Simulation summary

Q: What does GGA-PBEsol give for Sr2OI2 (Cmmm)?
A: The effective mass of electrons is 0.65 m₀.

Q: What does r²SCAN give for Sr2AlNbO6 (P4/mmm) (-2% (100) biaxial strain) (remark: doubtful)?
A: The effective mass of electrons is 0.43 m₀.